compound  symmetry  system  method  remark  E_vac − E_CBM [eV]  experiment
(11-20) InGaSb2 surface  P3m1, No. 156  8.9 Å slab  HSEsol  -  3.74  -
BN  F-43m  (110) surface, 7.7 Å film  PBE0@PBE  -  3.24  BN (cubic, F-43m): electron affinity -0.3 eV
(010) Sr3As4 surface  Fdd2, No. 43  13.3 Å slab  WC  -  2.71  -
(110) K2NaAlF6 surface  Fm-3m, No. 225  11.5 Å slab  DFT-r2SCAN  -  1.45  -
MoSeTe  P6_3mc, No. 186  freestanding sheet, 1L  HSE06@PBE  doubtful  3.77  -
Sn2GeSe6  -  freestanding sheet  DFT-PBEsol  -  5.45  -
(11-20) In2AlP2As surface  P3m1, No. 156  6.2 Å slab  DFT-PBE  -  4.59  -
LiNbS3  R3c  (11-20) surface, 6.3 Å film  DFT-PBE  -  4.98  -